Relaxed structures from a DFT study of Ge on Si's site at the perfect 60° dislocation in Si (Fd-3m)

They can include metastable forms and reference structures, such as a clean host or a free molecule. Learned potentials proposed many of the starting structures, and made any amorphous part.

The defect in the dipole's cell (GeSi575), relaxed in r2SCAN:
576
Lattice="18.2425 -18.9558 -1.0481 21.6862 18.9558 0.6063 0 0 15.3992" pbc="T T T"
Si 23.818 -0.408 -0.181
Si 25.957 0.436 -0.191
Si 17.627 -2.762 -0.061
Si 19.822 -16.201 0.008
Si 22.108 -15.402 0.021
Si 22.259 -5.928 0.049
Si 15.478 -3.598 0.007
Si 22.104 -3.563 -0.033
Si 24.311 -2.744 -0.013
Si 15.482 -15.433 0.064
Si 15.636 -13.082 0.133
Si 22.273 -13.034 0.07
Si 17.841 -12.251 0.087
Si 24.547 -12.271 0.111
Si 17.889 -9.892 0.105
Si 24.594 -9.876 0.108
Si 20.1 -9.087 0.081
Si 13.5 -6.833 0.144
Si 20.047 -6.724 0.05
Si 26.842 -6.649 0.122
Si 15.641 -5.951 0.086
Si 29.094 -3.304 0.14
Si 11.299 -3.179 0.142
Si 13.54 -9.151 0.174
Si 26.85 -9.075 0.167
Si 29.095 -5.758 0.186
Si 11.341 -9.881 0.341
Si 31.537 -2.634 0.349
Si 10.893 -0.931 0.331
Si 32.231 -0.326 0.445
Si 9.128 -6.141 0.481
Si 38.794 -0.426 0.509
Si 34.505 0.397 0.514
Si 6.913 -6.782 0.603
Si 9.144 -3.856 0.586
Si 34.949 2.732 0.727
Si 4.99 -2.746 0.754
Si 30.8 3.841 0.899
Si 33.024 6.769 0.878
Si 5.435 -0.411 0.967
Si 7.71 0.31 1.038
Si 1.145 0.412 0.972
Si 30.809 6.127 1
Si 8.4 2.619 1.133
Si 28.597 9.869 1.14
Si 29.048 0.91 1.151
Si 10.842 3.289 1.341
Si 10.841 5.743 1.296
Si 26.434 6.827 1.34
Si 13.087 9.06 1.314
Si 26.395 9.144 1.31
Si 24.301 13.069 1.348
Si 28.655 3.155 1.357
Si 17.676 5.911 1.433
Si 24.296 5.935 1.393
Si 13.094 6.634 1.359
Si 19.888 6.708 1.431
Si 19.836 9.072 1.4
Si 15.343 9.861 1.373
Si 22.047 9.877 1.376
Si 22.096 12.237 1.394
Si 15.39 12.256 1.37
Si 17.664 13.019 1.411
Si 24.457 15.42 1.417
Si 15.622 2.724 1.495
Si 22.303 2.746 1.545
Si 17.83 3.545 1.515
Si 24.451 3.581 1.478
Si 17.83 15.388 1.46
Si 20.116 16.187 1.473
Si 13.976 -0.458 1.674
Si 20.538 -0.415 1.728
Si 16.114 0.387 1.663
Si 22.714 0.404 1.736
Si 27.184 -0.295 1.756
Si 18.757 -15.399 1.944
Si 18.756 -3.569 1.88
Si 25.543 -3.5 1.944
Si 14.376 -2.809 1.926
Si 20.94 -2.762 1.87
Si 16.521 -16.238 1.968
Si 18.928 -13.039 2.001
Si 21.167 -12.238 1.996
Si 21.219 -9.871 2.006
Si 16.795 -9.099 2.036
Si 23.457 -9.082 2.023
Si 16.738 -6.745 2.012
Si 23.419 -6.702 1.986
Si 18.922 -5.93 1.967
Si 25.653 -5.885 2.023
Si 12.364 -3.907 2.046
Si 27.783 -2.609 2.001
Si 14.575 -12.263 2.066
Si 14.611 -9.926 2.095
Si 27.974 -9.922 2.111
Si 30.229 -6.62 2.135
Si 12.435 -6.19 2.122
Si 32.519 -5.881 2.243
Si 10.236 -9.163 2.304
Si 32.639 -3.494 2.281
Si 34.986 -2.762 2.346
Si 31.171 0.709 2.266
Si 10.23 -6.863 2.366
Si 35.501 -0.431 2.435
Si 8.125 -2.951 2.546
Si 37.77 0.38 2.454
Si 5.864 -5.962 2.551
Si 5.938 -3.636 2.648
Si 33.96 3.613 2.671
Si 10.846 -0.898 2.776
Si 31.757 2.933 2.763
Si 34.056 5.943 2.773
Si 2.189 -0.398 2.897
Si 4.478 0.405 2.936
Si 8.568 -0.669 2.958
Si 4.953 2.742 2.993
Si 29.716 6.829 2.975
Si 29.697 9.131 3.036
Si 7.299 3.464 3.059
Si 7.42 5.856 3.093
Si 27.551 6.049 3.241
Si 9.709 6.598 3.197
Si 11.962 9.902 3.22
Si 25.307 9.94 3.228
Si 12.149 2.624 3.322
Si 14.286 5.876 3.306
Si 16.521 6.691 3.345
Si 23.191 6.727 3.318
Si 16.482 9.071 3.308
Si 23.136 9.082 3.294
Si 18.721 9.858 3.325
Si 18.773 12.227 3.334
Si 25.343 12.265 3.26
Si 21.013 13.028 3.33
Si 25.558 2.795 3.417
Si 14.396 3.493 3.384
Si 21.172 3.557 3.45
Si 27.645 3.723 3.374
Si 21.007 5.916 3.363
Si 21.189 15.389 3.388
Si 23.432 16.22 3.37
Si 12.69 0.305 3.502
Si 18.99 2.747 3.463
Si 17.222 -0.425 3.631
Si 19.385 0.4 3.624
Si 23.926 -0.391 3.683
Si 26.093 0.487 3.684
Si 22.109 -3.555 3.816
Si 17.635 -2.768 3.796
Si 24.324 -2.74 3.839
Si 19.822 -16.197 3.858
Si 15.468 -15.432 3.901
Si 22.104 -15.395 3.87
Si 22.272 -13.029 3.919
Si 17.84 -12.252 3.935
Si 20.101 -9.085 3.929
Si 20.05 -6.72 3.897
Si 15.64 -5.958 3.942
Si 22.263 -5.923 3.897
Si 15.488 -3.603 3.852
Si 11.221 -2.999 3.856
Si 15.63 -13.078 3.971
Si 24.545 -12.267 3.958
Si 17.889 -9.891 3.954
Si 24.593 -9.874 3.956
Si 26.848 -9.076 4.016
Si 13.512 -6.873 4.049
Si 26.839 -6.651 3.971
Si 29.089 -5.762 4.031
Si 29.08 -3.312 3.981
Si 13.543 -9.183 4.053
Si 11.337 -9.906 4.196
Si 31.505 -2.64 4.188
Si 32.061 -0.304 4.207
Si 9.137 -6.097 4.318
Si 34.405 0.408 4.324
Si 6.923 -6.756 4.444
Si 9.136 -3.798 4.41
Si 38.806 -0.432 4.365
Si 5.015 -2.747 4.621
Si 34.927 2.733 4.561
Si 33.015 6.742 4.736
Si 1.133 0.418 4.816
Si 30.802 3.783 4.769
Si 5.535 -0.423 4.858
Si 30.801 6.082 4.862
Si 7.88 0.289 4.975
Si 8.433 2.625 4.993
Si 28.6 9.891 4.984
Si 26.425 6.858 5.131
Si 26.394 9.169 5.127
Si 10.857 3.297 5.2
Si 10.847 5.747 5.15
Si 24.297 5.942 5.239
Si 13.098 6.636 5.21
Si 13.088 9.061 5.165
Si 15.344 9.86 5.225
Si 22.048 9.877 5.227
Si 22.097 12.238 5.246
Si 15.392 12.252 5.223
Si 24.307 13.065 5.21
Si 15.611 2.724 5.343
Si 28.717 2.984 5.326
Si 24.448 3.587 5.329
Si 17.673 5.907 5.284
Si 19.887 6.706 5.284
Si 19.836 9.071 5.252
Si 17.666 13.015 5.262
Si 17.834 15.38 5.311
Si 24.472 15.42 5.281
Si 20.117 16.183 5.322
Si 22.302 2.753 5.386
Si 17.825 3.54 5.367
Si 13.844 -0.504 5.497
Si 16.01 0.376 5.498
Si 20.551 -0.415 5.558
Si 22.714 0.409 5.551
Si 18.761 -3.572 5.734
Si 20.944 -2.762 5.719
Si 27.247 -0.319 5.679
Si 16.508 -16.234 5.811
Si 18.751 -15.403 5.793
Si 21.165 -12.241 5.847
Si 23.416 -6.706 5.837
Si 18.93 -5.93 5.818
Si 12.292 -3.739 5.809
Si 25.54 -3.508 5.797
Si 14.379 -2.812 5.763
Si 18.924 -13.042 5.851
Si 14.594 -12.276 5.922
Si 21.216 -9.873 5.856
Si 16.801 -9.096 5.887
Si 23.455 -9.086 5.873
Si 16.746 -6.742 5.862
Si 12.387 -6.064 5.938
Si 25.651 -5.891 5.876
Si 27.787 -2.639 5.859
Si 14.629 -9.95 5.954
Si 27.975 -9.917 5.961
Si 30.229 -6.613 5.984
Si 10.24 -9.145 6.144
Si 32.518 -5.871 6.088
Si 32.639 -3.479 6.122
Si 10.221 -6.843 6.205
Si 34.986 -2.757 6.187
Si 35.462 -0.42 6.245
Si 31.37 0.655 6.223
Si 37.751 0.384 6.284
Si 5.882 -5.958 6.407
Si 8.186 -2.951 6.42
Si 29.092 0.883 6.406
Si 5.982 -3.628 6.512
Si 34.001 3.622 6.533
Si 31.814 2.937 6.634
Si 34.073 5.949 6.629
Si 2.169 -0.393 6.727
Si 4.439 0.417 6.746
Si 4.952 2.748 6.835
Si 29.707 6.848 6.814
Si 8.769 -0.727 6.916
Si 7.299 3.48 6.9
Si 7.419 5.866 6.938
Si 29.701 9.149 6.876
Si 9.708 6.605 7.046
Si 27.573 3.894 7.134
Si 27.502 6.176 7.058
Si 23.142 9.084 7.145
Si 11.963 9.907 7.07
Si 25.326 9.911 7.086
Si 25.362 12.249 7.114
Si 12.152 2.592 7.18
Si 14.392 3.483 7.237
Si 14.282 5.869 7.158
Si 21.015 5.914 7.214
Si 16.517 6.686 7.195
Si 23.199 6.73 7.169
Si 16.48 9.066 7.158
Si 18.718 9.856 7.175
Si 18.77 12.224 7.185
Si 21.009 13.025 7.18
Si 21.181 15.386 7.236
Si 23.417 16.226 7.213
Si 18.996 2.747 7.312
Si 25.561 2.794 7.255
Si 21.18 3.554 7.301
Si 17.221 -0.42 7.446
Si 12.753 0.278 7.425
Si 23.823 -0.402 7.518
Si 19.397 0.399 7.454
Si 25.962 0.444 7.507
Si 17.627 -2.762 7.639
Si 19.822 -16.201 7.708
Si 22.108 -15.402 7.721
Si 20.049 -6.723 7.75
Si 22.26 -5.926 7.749
Si 15.478 -3.598 7.706
Si 22.106 -3.56 7.666
Si 24.314 -2.739 7.686
Si 15.483 -15.433 7.763
Si 15.636 -13.082 7.833
Si 22.273 -13.034 7.77
Si 17.842 -12.251 7.787
Si 24.547 -12.271 7.811
Si 17.89 -9.891 7.805
Si 24.594 -9.876 7.808
Si 20.101 -9.086 7.781
Si 13.5 -6.833 7.844
Si 26.843 -6.648 7.822
Si 15.641 -5.951 7.786
Si 29.095 -3.304 7.84
Si 11.299 -3.179 7.842
Si 13.54 -9.151 7.873
Si 26.85 -9.075 7.867
Si 29.096 -5.758 7.885
Si 11.341 -9.881 8.04
Si 31.537 -2.634 8.048
Si 10.893 -0.931 8.03
Si 32.229 -0.324 8.143
Si 9.128 -6.142 8.18
Si 38.794 -0.426 8.209
Si 34.505 0.397 8.213
Si 6.913 -6.783 8.302
Si 9.144 -3.857 8.286
Si 34.951 2.732 8.424
Si 4.99 -2.746 8.454
Si 30.795 3.842 8.594
Si 33.025 6.769 8.577
Si 5.435 -0.411 8.667
Si 7.71 0.31 8.737
Si 1.145 0.412 8.671
Si 30.81 6.128 8.699
Si 8.4 2.619 8.832
Si 28.597 9.867 8.839
Si 29.046 0.917 8.851
Si 28.639 3.165 9.035
Si 10.842 3.289 9.041
Si 10.841 5.743 8.995
Si 26.437 6.819 9.037
Si 13.087 9.06 9.014
Si 26.397 9.137 9.007
Si 24.301 13.07 9.046
Si 17.676 5.911 9.132
Si 24.296 5.936 9.095
Si 13.094 6.634 9.059
Si 19.888 6.708 9.13
Si 19.836 9.072 9.099
Si 15.343 9.861 9.073
Si 22.047 9.877 9.075
Si 22.096 12.237 9.093
Si 15.39 12.256 9.07
Si 17.664 13.019 9.111
Si 24.456 15.421 9.116
Si 15.621 2.724 9.194
Si 22.309 2.747 9.242
Si 17.829 3.545 9.214
Si 24.459 3.583 9.175
Si 17.83 15.388 9.16
Si 20.117 16.187 9.173
Si 13.975 -0.458 9.374
Si 20.539 -0.414 9.427
Si 16.114 0.387 9.362
Si 22.715 0.405 9.435
Si 27.185 -0.292 9.456
Si 18.757 -15.399 9.644
Si 18.756 -3.569 9.58
Si 25.544 -3.497 9.643
Si 14.376 -2.809 9.626
Si 20.94 -2.761 9.569
Si 16.521 -16.238 9.668
Si 18.929 -13.039 9.701
Si 21.167 -12.238 9.696
Si 21.219 -9.87 9.705
Si 16.795 -9.098 9.735
Si 23.457 -9.081 9.722
Si 16.738 -6.745 9.711
Si 23.42 -6.701 9.685
Si 18.922 -5.929 9.667
Si 25.654 -5.883 9.723
Si 12.364 -3.907 9.746
Si 27.785 -2.607 9.7
Si 14.576 -12.262 9.766
Si 14.612 -9.925 9.794
Si 27.974 -9.922 9.811
Si 30.229 -6.62 9.835
Si 12.435 -6.19 9.821
Si 32.519 -5.881 9.943
Si 10.237 -9.163 10.004
Si 32.638 -3.494 9.981
Si 34.986 -2.762 10.046
Si 31.17 0.713 9.964
Si 10.23 -6.863 10.065
Si 35.501 -0.431 10.134
Si 8.125 -2.951 10.246
Si 37.77 0.38 10.153
Si 5.864 -5.962 10.25
Si 5.938 -3.636 10.347
Si 33.96 3.614 10.366
Si 10.846 -0.898 10.475
Si 31.758 2.936 10.457
Si 34.056 5.944 10.473
Si 2.189 -0.398 10.596
Si 4.478 0.405 10.635
Si 8.568 -0.669 10.658
Si 4.953 2.742 10.693
Si 29.716 6.829 10.674
Si 29.697 9.132 10.735
Si 7.299 3.465 10.759
Si 7.42 5.856 10.792
Si 27.551 6.049 10.943
Si 9.709 6.598 10.897
Si 11.962 9.902 10.92
Si 25.306 9.941 10.922
Si 12.149 2.624 11.021
Si 14.286 5.876 11.005
Si 16.521 6.691 11.044
Si 23.191 6.727 11.019
Si 16.482 9.071 11.008
Si 23.136 9.082 10.993
Si 18.721 9.858 11.024
Si 18.773 12.227 11.033
Si 25.343 12.266 10.956
Si 21.013 13.028 11.029
Si 25.557 2.796 11.118
Si 14.396 3.493 11.084
Si 21.171 3.557 11.145
Si 27.645 3.722 11.066
Si 21.006 5.916 11.062
Si 21.189 15.389 11.087
Si 23.432 16.22 11.07
Si 12.69 0.305 11.202
Si 18.99 2.747 11.16
Si 17.221 -0.425 11.33
Si 19.384 0.4 11.323
Si 23.925 -0.391 11.383
Si 26.092 0.488 11.384
Si 22.109 -3.555 11.515
Si 17.635 -2.768 11.495
Si 24.324 -2.74 11.538
Si 19.822 -16.197 11.558
Si 15.466 -15.432 11.6
Si 22.104 -15.395 11.57
Si 22.271 -13.029 11.619
Si 17.84 -12.252 11.634
Si 20.101 -9.086 11.629
Si 20.05 -6.72 11.596
Si 15.641 -5.957 11.641
Si 22.263 -5.923 11.597
Si 15.488 -3.603 11.551
Si 11.221 -2.998 11.555
Si 15.63 -13.078 11.671
Si 24.545 -12.267 11.658
Si 17.889 -9.891 11.653
Si 24.593 -9.874 11.656
Si 26.848 -9.076 11.715
Si 13.512 -6.873 11.748
Si 26.839 -6.651 11.67
Si 29.089 -5.762 11.731
Si 29.08 -3.312 11.681
Si 13.544 -9.183 11.752
Si 11.338 -9.905 11.896
Si 31.504 -2.64 11.887
Si 32.06 -0.304 11.905
Si 9.137 -6.096 12.018
Si 34.404 0.409 12.022
Si 6.923 -6.755 12.144
Si 9.136 -3.797 12.11
Si 38.806 -0.432 12.064
Si 5.015 -2.748 12.32
Si 34.923 2.734 12.26
Si 33.014 6.742 12.436
Si 1.133 0.418 12.516
Si 30.81 3.782 12.465
Si 5.535 -0.423 12.557
Si 30.8 6.082 12.56
Si 7.88 0.289 12.675
Si 8.433 2.625 12.693
Si 28.6 9.893 12.683
Si 10.848 5.747 12.85
Si 26.42 6.868 12.825
Si 26.391 9.177 12.823
Si 10.857 3.297 12.9
Si 24.296 5.941 12.94
Si 13.098 6.636 12.91
Si 13.089 9.061 12.865
Si 15.344 9.86 12.924
Si 22.048 9.877 12.926
Si 22.097 12.238 12.946
Si 15.392 12.252 12.922
Si 24.307 13.065 12.909
Si 15.611 2.724 13.042
Si 28.731 2.965 13
Si 24.44 3.584 13.027
Si 17.673 5.907 12.984
Si 19.886 6.706 12.984
Si 19.836 9.071 12.951
Si 17.666 13.015 12.961
Si 17.834 15.381 13.01
Si 24.472 15.419 12.98
Si 20.117 16.183 13.022
Si 22.294 2.751 13.082
Si 17.826 3.54 13.065
Si 13.844 -0.503 13.197
Si 16.01 0.376 13.197
Si 20.55 -0.416 13.257
Si 22.713 0.408 13.25
Si 18.76 -3.573 13.433
Si 20.943 -2.763 13.419
Si 27.245 -0.321 13.379
Si 16.506 -16.234 13.51
Si 18.749 -15.403 13.493
Si 21.164 -12.242 13.547
Si 23.415 -6.706 13.536
Si 18.929 -5.931 13.518
Si 12.293 -3.737 13.509
Si 25.539 -3.51 13.497
Si 14.379 -2.811 13.463
Si 18.924 -13.042 13.551
Si 14.593 -12.277 13.622
Si 21.216 -9.873 13.556
Si 16.8 -9.097 13.586
Si 23.455 -9.086 13.572
Si 16.746 -6.742 13.562
Si 12.389 -6.062 13.637
Si 25.65 -5.892 13.575
Si 27.786 -2.64 13.559
Si 14.629 -9.951 13.654
Si 27.975 -9.917 13.66
Si 30.228 -6.613 13.684
Si 10.244 -9.14 13.844
Si 32.517 -5.87 13.788
Si 32.638 -3.479 13.821
Si 10.223 -6.839 13.905
Si 34.985 -2.757 13.887
Si 35.462 -0.419 13.944
Si 31.372 0.651 13.923
Si 37.75 0.384 13.983
Si 5.882 -5.957 14.106
Si 8.186 -2.95 14.119
Si 29.095 0.877 14.102
Si 5.982 -3.627 14.211
Si 33.999 3.621 14.234
Si 31.812 2.935 14.334
Si 34.072 5.948 14.329
Si 2.169 -0.394 14.427
Si 4.439 0.417 14.446
Si 4.952 2.748 14.535
Si 29.713 6.858 14.513
Si 8.77 -0.726 14.615
Si 7.299 3.479 14.6
Si 7.419 5.866 14.637
Si 29.705 9.156 14.575
Si 9.708 6.605 14.745
Ge 27.564 3.907 14.829
Si 27.502 6.22 14.756
Si 23.142 9.085 14.844
Si 11.963 9.907 14.77
Si 25.325 9.913 14.785
Si 25.361 12.25 14.814
Si 12.152 2.593 14.88
Si 14.393 3.483 14.937
Si 14.283 5.869 14.858
Si 21.014 5.914 14.913
Si 16.517 6.686 14.895
Si 23.198 6.731 14.869
Si 16.48 9.066 14.858
Si 18.718 9.856 14.875
Si 18.77 12.224 14.884
Si 21.009 13.025 14.879
Si 21.181 15.385 14.936
Si 23.418 16.225 14.912
Si 18.994 2.746 15.011
Si 25.528 2.777 14.956
Si 21.178 3.553 15.001
Si 17.22 -0.42 15.146
Si 12.753 0.278 15.125
Si 19.397 0.399 15.154
